Simulation summary

Q: What does r2SCAN+SOC give for a (010)-oriented ZrMoN2 surface (Pnma) (6.1 Å film)?
A: The density of states within about 0.2 eV of the Fermi energy is 0.437 states/eV per atom.

Q: What does r2SCAN+D3(BJ) give for a Bi_S center (site 2 of 2) in Ga3Se2S (P3m1) (1 in 6) (remark: doubtful)?
A: The net spin magnetic moment per cell is 0.125 μ_B and the maximum site-projected spin moment is 0.026 μ_B.

Q: What does r²SCAN give for In3Al6BC2 (C2/m)?
A: The density of states within about 0.4 eV of the Fermi energy is 0.224 states/eV per atom and the Γ-point frequency of the computational cell's topmost phonon branch is 756.0 cm-1.

Task: estimate the HISS result for a P_S center (next to 2 Th) in Cs2ThH2S4 (P-1) (1 in 16) (remark: doubtful).
Answer: theoretical widest gap in the density of states around E_F 1.731 eV

Q: What does r²SCAN give for the (110) surface of CaZr4Zn5 (P4/mmm) (7.1 Å film)?
A: The electron work function is 3.89 eV.

Task: estimate the r²SCAN result for Ca substituting for La in LaY2AlO6 (Pmn21) (1 in 4).
Answer: lattice constant a 8.826 angstrom, unit cell dimension b 5.584 angstrom, lattice parameter c 5.584 angstrom, average nearest-neighbor distance at the 5-coordinate dopant site 2.329 angstrom and change in cell volume per atom -1.132 %

Q: What does HSE06+D3(BJ) give for a sheet of Hf2TaSe6 (R-3) (1 layer) (remark: doubtful)?
A: The density of states within about 0.2 eV of the Fermi energy is 0.359 states/eV per atom.

Task: estimate the HSE result for Nb2WMoC4 (P3m1) (remark: doubtful: it includes the strain energy of another functional's geometry).
Answer: E_f -0.19 eV per atom

Q: What does r²SCAN give for TiCuGa (P-62m)?
A: The volume per atom is 14.4 Å³/atom.

Q: What does optB88-vdW give for the (100) surface of SrMgZnGa2 (I-4m2) (6.5 Å film) (remark: doubtful: it includes the strain energy of another functional's geometry)?
A: The surface energy σ is 1.11 J/m².

Q: What does HSE give for In2TeSe (R-3m)?
A: The density of states within about 0.2 eV of the Fermi energy is 0.447 states/eV per atom and the average Fermi velocity is 8.377 10⁵ m/s.

Task: estimate the WC result for Sr2Te3Se3 (Cm) (remark: doubtful).
Answer: effective mass of electrons 0.26 m₀

Q: What does r2SCAN+SOC give for a (10-10)-oriented Y3PtIn5 surface (P-62m) (12.8 Å film) (remark: doubtful: it includes the strain energy of another functional's geometry)?
A: The surface energy σ is 1.05 J/m².

Task: estimate the r²SCAN result for Ti3AlP (Cmcm).
Answer: E_f -0.66 eV per atom

Task: estimate the GGA-PBEsol result for HP3-silicon disulfide.
Answer: theoretical widest gap in the density of states around E_F 2.908 eV and theoretical highest occupied to lowest unoccupied eigenvalue gap 2.908 eV

Task: estimate the HSE result for LaAg4Zn8 (C2/m).
Answer: density of states within about 0.4 eV of the Fermi energy 0.399 states/eV per atom

Task: estimate the GGA-PBEsol result for a Hf_Nb center (15-fold site) in Nb5AlSn2 (C2/c) (1 in 20).
Answer: ΔE_sub -0.28 eV

Task: estimate the GGA-PBEsol result for Mn4NiPd3 (I4/mmm) (remark: not the ground state).
Answer: volume per atom 13.8 Å³/atom

Task: estimate the r2SCAN+D3(BJ) result for Hf5Bi4 (I4/m).
Answer: density of states within about 0.2 eV of the Fermi energy 0.946 states/eV per atom

Q: What does LDA give for Re substituting for Si in cubic CaSiO3 perovskite (Pm-3m) (1 in 8)?
A: The ΔE_sub is 6.34 eV.

Task: estimate the r²SCAN result for SnGe (P6_3mc).
Answer: lattice constant a 4.325 angstrom, lattice parameter c 14.20 angstrom, mass density 5.527 g/cm3, mean distance to the closest neighbouring atom 2.649 angstrom and minimum pair distance r_min (H atoms omitted) 2.647 angstrom

Task: estimate the rVV10 result for a neutral Te vacancy (next to 3 W) in W3MoS6Te2 (P3m1) (36-atom cell).
Answer: theoretical highest occupied to lowest unoccupied eigenvalue gap 0.000 eV

Task: estimate the LDA result for a Cl_S center (site 1 of 4) in CsCrP2S7 (C2) (1 in 28).
Answer: theoretical widest gap in the density of states around E_F 0.591 eV and theoretical highest occupied to lowest unoccupied eigenvalue gap 0.591 eV

Task: estimate the PET-OMat-S (machine-learned potential) result for ZrTi6Ge4 (R-3m).
Answer: second-order elastic constant C44 51.96 GPa, Poisson's ratio (Voigt–Reuss–Hill average) 0.310, polycrystalline longitudinal sound velocity 5.634 km/s, polycrystalline shear wave velocity 2.957 km/s and Debye temperature from elastic constants 385.5 K